* TaWMo₂ intermetallic [P4/mmm, #123], v(W)⁰, 32-atom cell: r2SCAN+SOC density of electronic states g(E) within roughly 0.4 eV on either side of the Fermi level 0.604 states/eV per atom
* Ti₅Ni₃ intermetallic [Im-3m, #229]: DFT-r2SCAN (remark: doubtful: the average over energy may be far from the value at the Fermi level itself, and can even change the other way) density of electronic states g(E) within roughly 0.4 eV on either side of the Fermi level 1.441 states/eV per atom
* AuCu₅ intermetallic [Cmmm, #65], v(Cu)⁰ (site 1 of 3), 36-atom cell: DFT-r2SCAN density of electronic states g(E) within roughly 0.4 eV on either side of the Fermi level 0.288 states/eV per atom
* rock-salt HfC, Ir(Hf), 1 in 16: MS-PBEl density of electronic states g(E) within roughly 0.4 eV on either side of the Fermi level 0.242 states/eV per atom
* MnCo2Al [Fm-3m], Fe substituting for Mn, 1 in 8: DFT-PBEsol density of electronic states g(E) within roughly 0.4 eV on either side of the Fermi level 0.616 states/eV per atom, DOS spin polarization near E_F 65.44 %, net spin magnetisation per cell 33.05 Bohr magnetons, maximum local spin moment 2.649 Bohr magnetons
* Ca5Ga3 [Fmmm], Ba substituting for Ca (4-fold site), 1 in 20: DFT-HSE06 density of electronic states g(E) within roughly 0.4 eV on either side of the Fermi level 0.546 states/eV per atom
* ordered PtSe₁.₈Te₀.₂ [P1, #1], Bi(Pt) (site 5 of 5), 1 in 10: rVV10 density of electronic states g(E) within roughly 0.4 eV on either side of the Fermi level 0.303 states/eV per atom
* CaHf2Ni9 [C2/m], Pt substituting for Ni (site 2 of 3), 1 in 27: DFT-r2SCAN density of electronic states g(E) within roughly 0.4 eV on either side of the Fermi level 0.862 states/eV per atom, DOS spin polarization near E_F -25.36 %, maximum local spin moment 0.317 Bohr magnetons
* YZnNiGe₂ (yttrium zinc nickel germanide) [I-4m2, #119]: DFT-r2SCAN density of electronic states g(E) within roughly 0.4 eV on either side of the Fermi level 0.237 states/eV per atom
* MoPtNi4 [F-43m], neutral Pt vacancy, 24-atom cell: HISS density of electronic states g(E) within roughly 0.4 eV on either side of the Fermi level 0.622 states/eV per atom
* Pd₈AuSn₂ intermetallic [P-1, #2], In(Sn), 1 in 6: DFT-r2SCAN density of electronic states g(E) within roughly 0.4 eV on either side of the Fermi level 0.446 states/eV per atom
* ZrTiCu₂Si₄ (zirconium titanium copper silicide) [P4mm, #99], Si(Cu)⁰, 32-atom cell: MS-B86bl density of electronic states g(E) within roughly 0.4 eV on either side of the Fermi level 0.253 states/eV per atom
* Sn₅Cu₁₀Te₁₃I₂ [P1, #1], close pair: DFT (LDA) (remark: doubtful: the average over energy may be far from the value at the Fermi level itself, and can even change the other way) density of electronic states g(E) within roughly 0.4 eV on either side of the Fermi level 0.345 states/eV per atom
* Mn2CoGa [F-43m], Ti substituting for Co, 25% Ti: DFT-PBEsol (remark: doubtful) density of electronic states g(E) within roughly 0.4 eV on either side of the Fermi level 0.865 states/eV per atom, DOS spin polarization near E_F 23.32 %, net spin magnetisation per cell 5.507 Bohr magnetons, maximum local spin moment 2.224 Bohr magnetons
* SrMg6Sn2 [P4/mmm], neutral Sr vacancy, 36-atom cell: r2SCAN+SOC density of electronic states g(E) within roughly 0.4 eV on either side of the Fermi level 0.317 states/eV per atom
* Ti₄WAl₂C₃ (titanium tungsten aluminum carbide) [R3m, #160], v(Ti)⁰ (site 1 of 4), 40-atom cell: r2SCAN+SOC density of electronic states g(E) within roughly 0.4 eV on either side of the Fermi level 0.334 states/eV per atom
* SrAu₂ZnGa intermetallic [I-4m2, #119], Ga(Au)⁰, 25-atom cell: DFT-HSE06 density of electronic states g(E) within roughly 0.4 eV on either side of the Fermi level 0.391 states/eV per atom
* W₄V₈Zr₄C₅N₃ [Fmm2, #42]: DFT-HSE06 density of electronic states g(E) within roughly 0.4 eV on either side of the Fermi level 0.298 states/eV per atom
* WCoSrBaO₆ [F-43m, #216], v(Ba)⁰, 40-atom cell: DFT-PBEsol (remark: not the ground state) density of electronic states g(E) within roughly 0.4 eV on either side of the Fermi level 0.374 states/eV per atom, DOS spin polarization near E_F -78.22 %, net spin magnetisation per cell 14 Bohr magnetons, maximum local spin moment 2.766 Bohr magnetons
* Ir₂Mg₄GeSi [P-6m2, #187], As(Ge), 1 in 4: HSEsol density of electronic states g(E) within roughly 0.4 eV on either side of the Fermi level 0.163 states/eV per atom
* W₂NbSSe₅ [Cm, #8]: SCAN+rVV10 density of electronic states g(E) within roughly 0.4 eV on either side of the Fermi level 0.324 states/eV per atom
* VMoS₂Se₂ [P-6m2, #187], Se(S)⁰, 24-atom cell: r2SCAN+rVV10 density of electronic states g(E) within roughly 0.4 eV on either side of the Fermi level 0.292 states/eV per atom, DOS spin polarization near E_F -26.20 %, net spin magnetisation per cell 3.843 Bohr magnetons, maximum local spin moment 1.025 Bohr magnetons
* BaMgGa₃ intermetallic [I-4m2, #119]: DFT-HSE06 density of electronic states g(E) within roughly 0.4 eV on either side of the Fermi level 0.287 states/eV per atom
* delta-SnAu [P6₃/mmc, #194], Si(Sn), 4.17% Si: MS1 (remark: doubtful) density of electronic states g(E) within roughly 0.4 eV on either side of the Fermi level 0.413 states/eV per atom